DFT results

Compound	Symmetry	System	Method	Work function φ [eV]
La2Rh5B4	Fmmm, No. 69	(010)-oriented surface, terminated by half a plane of La2Rh over 2 B	r²SCAN	2.71
CaGa4	I4/mmm, No. 139	(001)-oriented surface, terminated by Ga over 2 Ga	r²SCAN	4.07
MnGa4	Im-3m, No. 229	(211)-oriented surface, terminated by MnGa2 over 2 Ga	r²SCAN	4.42
Y10In3Sn3	P-62m, No. 189	(10-10)-oriented surface, terminated by 2 Y over 2 Y and InSn	r²SCAN	2.91
CsK2	P63/mmc, No. 194	(10-10)-oriented surface, terminated by Cs2K over 2 K	r²SCAN	2.09
YRh3Si2	Imma, No. 74	(101)-oriented surface, terminated by Rh over 2 Si	r²SCAN	4.56
Sc2MnRh5B2	P4/mbm, No. 127	(100)-oriented surface, terminated by Sc over Rh	r²SCAN	4.19
Ni3Sn-type La3Al	P63/mmc	(10-11) surface, ending in 2 La over La	r²SCAN	2.71